Simulation summary

At the PBEsol on rescaled r²SCAN geometries (VASP) level, interstitial Ag at the intrinsic stacking fault on (111) in Ge (Fd-3m) (charge +1) (remark: not checked against measurements) shows a segregation energy (on the lowest site in the fault, negative if bound) of -0.194 eV.

At the PBEsol on rescaled r²SCAN geometries (VASP) level, substitutional Sb on the Ga site at the (111) extrinsic stacking fault in cubic GaAs (F4̄3m, no. 216) (charge state 0) (remark: not checked against measurements) shows a segregation energy (on the site nearest the fault plane, negative if bound) of -0.165 eV and a segregation energy (on the lowest site near the fault, negative if bound) of -0.170 eV.

At the BEEF-vdW on rescaled rev-vdW-DF2 geometries level, substitutional Br at a site 3.1 Å below the W(100) surface (remark: the same calculation in rev-vdW-DF2 missed its lab check on pure metals; reference state: run without spin, though it may be magnetic) shows a segregation energy (from the like site 4.6 Å deep, negative if this site is favored) of -0.57 eV.

According to RPBE on r²SCAN geometries, interstitial B atom at an intrinsic stacking fault (ISF) on (111) in cubic Rh (Fm3̄m, no. 225) (remark: not checked against measurements) has a segregation energy (on the lowest site in the fault, negative if bound) of 0.226 eV and a segregation energy (on the lowest site near the fault, negative if bound) of 0.017 eV.

At the HSE06 on r²SCAN geometries (VASP) level, Mg substituting for B at the (111) coherent twin boundary in cubic BAs (F4̄3m, no. 216) (rotational twin, charge state -1) (remark: not checked against measurements; uncertain by about 0.005 eV from the potential step across the fault) shows a segregation energy (on the site nearest the fault plane, negative if bound, from the side of the polar fault on which the guest's energy is lower) of -0.080 eV and a segregation energy (on the lowest site near the fault, negative if bound, from the side of the polar fault on which the guest's energy is lower) of -0.136 eV.

At the r2SCAN level, Zr on Cu's site at the top of the slip by 1/6[11-2] on (111) in Cu (Fm-3m) (remark: not checked against measurements) shows a segregation energy (on the site nearest the fault plane, negative if bound) of -0.137 eV and a change in the fault energy per 1% of sites (estimated for a dilute random solution) of -7.4 mJ/m².

At the r²SCAN+rVV10 on rescaled rev-vdW-DF2 geometries level, the Si-terminated CoSi₂(111) slab with one B atom substituted for Si in its uppermost atomic plane (remark: the same calculation in rev-vdW-DF2 missed its lab check on pure metals; the thin clean slab is slightly more stable with its upper planes slid; reference state: a whole plane shifted sideways, so it may depend on the slab's size) shows a segregation energy (from the like site 6.1 Å deep, negative if this site is favored) of -0.31 eV.

At the HSE06 on r²SCAN geometries level, P replacing N at the I1 fault, (0001) plane, in hexagonal AlN (P6₃mc, no. 186) (charge state 0) (remark: not checked against measurements) shows a segregation energy (on the site nearest the fault plane, negative if bound) of -0.235 eV.